DFT results

Compound & Symmetry & Case & Method & Remark & Surface energy σ [J/m^2] \\
\hline
triclinic Al$_{15}$Ti$_{8}$IrO$_{40}$ & P1 & (101)-oriented surface & r2SCAN meta-GGA & may be polar & 1.42 \\